Calculated properties

Q: What does r²SCAN shifted to the HSE06 gap give for Sr<sub>3</sub>MoO<sub>6</sub> (C2/m)?
A: The refractive index extrapolated to infinite wavelength is 2.08, the ε<sub>∞</sub> is 4.33, the refractive index n (λ = 589 nm) is 2.16, the static electronic birefringence is 0.038, the birefringence at a wavelength of 589 nm is 0.047 and the V<sub>d</sub> is 18.

Q: What does r²SCAN shifted to the HSE06 gap give for Na<sub>2</sub>TlGaF<sub>6</sub> (R3)?
A: The refractive index extrapolated to infinite wavelength is 1.54, the ε<sub>∞</sub> is 2.37, the refractive index n (λ = 589 nm) is 1.56, the static electronic birefringence is 0.003, the birefringence at a wavelength of 589 nm is 0.001 and the V<sub>d</sub> is 42.

Q: What does r²SCAN shifted to the HSE06 gap give for MgHgZn<sub>2</sub>S<sub>4</sub> (I-42m)?
A: The refractive index extrapolated to infinite wavelength is 2.31, the ε<sub>∞</sub> is 5.35, the refractive index n (λ = 589 nm) is 2.45, the static electronic birefringence is 0.003, the birefringence at a wavelength of 589 nm is 0.002 and the absorption threshold for vertical transitions at α = 1 μm⁻¹ is 2.71 eV.

Task: estimate the r²SCAN+rVV10 shifted to the HSE06 gap result for Be<sub>2</sub>(BO<sub>3</sub>)(OH)·H<sub>2</sub>O (Cc).
Answer: refractive index extrapolated to infinite wavelength 1.53, ε<sub>∞</sub> 2.35, refractive index n (λ = 589 nm) 1.54, static electronic birefringence 0.088, birefringence at a wavelength of 589 nm 0.091 and V<sub>d</sub> 92
When Be2(BO3)(OH)(H2O) (berborite) is measured, the refractive index is 1.58 (at 589 nm).

Task: estimate the r²SCAN shifted to the HSE06 gap result for BiBO3 (R3m).
Answer: refractive index extrapolated to infinite wavelength 2.07, ε<sub>∞</sub> 4.29, refractive index n (λ = 589 nm) 2.12, static electronic birefringence 0.134, birefringence at a wavelength of 589 nm 0.153 and V<sub>d</sub> 29

Task: estimate the r²SCAN+U shifted to the HSE06 gap result for RbCe2Br6 (C2/c).
Answer: refractive index extrapolated to infinite wavelength 2.08, ε<sub>∞</sub> 4.31, refractive index n (λ = 589 nm) 1.77, static electronic birefringence 0.706, birefringence at a wavelength of 589 nm 0.071 and absorption threshold for vertical transitions at α = 1 μm⁻¹ 0.95 eV

Task: estimate the r²SCAN shifted to the HSE06 gap result for InAlN2 (I-42d).
Answer: refractive index extrapolated to infinite wavelength 2.28, ε<sub>∞</sub> 5.19, refractive index n (λ = 589 nm) 2.40, static electronic birefringence 0.046, birefringence at a wavelength of 589 nm 0.041 and absorption threshold for vertical transitions at α = 1 μm⁻¹ 2.61 eV

Q: What does r²SCAN+rVV10 shifted to the HSE06 gap give for PdNpBr<sub>6</sub> (C2/m)?
A: The refractive index extrapolated to infinite wavelength is 2.20, the ε<sub>∞</sub> is 4.82, the refractive index n (λ = 589 nm) is 2.44, the static electronic birefringence is 0.065, the birefringence at a wavelength of 589 nm is 0.118 and the absorption threshold for vertical transitions at α = 1 μm⁻¹ is 2.41 eV.